Computed values

We ran DFT-r2SCAN on Sb replacing Si in AlSrSi (space group P-6m2, #187) (substituted fraction x = 1/8) and found that its energy of substitution is -0.03 eV.

We ran r2SCAN+rVV10 on P replacing O (site 1 of 3) in thortveitite-type V2Cd2O7 (substituted fraction x = 1/21) (remark: doubtful: it includes the strain energy of another functional's geometry) and found that its energy of substitution is 6.21 eV.

We ran DFT-PBE on P substituting for As (site 2 of 4) in GaAl5As6 (space group Pmm2) (1 in 12) (remark: doubtful: it includes the strain energy of another functional's geometry) and found that its energy of substitution is -0.18 eV.

We ran DFT-PBE on Mg substituting for Cd in hcp Cd (space group P63/mmc) (under +2% of biaxial strain in the (0001) plane, 1 in 36) and found that its energy of substitution is -0.29 eV.

When O replacing N in ordered Sc0.5In0.5N (space group R-3m, #166) (substituted fraction x = 1/14) is calculated with DFT-PBEsol, the energy of substitution is -1.79 eV.

When Se substituting for Sb (site 1 of 4) in Ga3AlSb4 (space group P3m1) (1 in 16) is calculated with DFT-PBE, the energy of substitution is -0.13 eV.

When Al replacing Zn in ordered Hg0.5Zn0.5S0.5Te0.5 (space group Pmm2, #25) (substituted fraction x = 1/8) is calculated with DFT (LDA) (remark: doubtful: it includes the strain energy of another functional's geometry), the energy of substitution is 0.13 eV.

When O replacing N (next to 3 Hf and 3 Zr) in Zr2Hf2CN3 (space group R3m, #160) (substituted fraction x = 1/12) is calculated with DFT-PBE, the energy of substitution is -1.28 eV.